Calculated properties

According to DFT-PBE, Al2Sn [Fm-3m] has a frequency of the lowest Γ-point optical mode (negative values denote imaginary frequencies) of 164.7 cm-1.
At the DFT-r2SCAN level, TiCu [P3m1] shows a frequency of the lowest Γ-point optical mode (negative values denote imaginary frequencies) of 83.17 cm-1.